Compound & Symmetry & Case & Method & Remark & Adsorption energy E$_{ads}$ of H at the r2SCAN level [eV] \\
\hline
In$_2$Pd$_5$Ge & Pbam, no. 55 & slab: large & DFT-r2SCAN & −0.47 eV on another face & -0.19 \\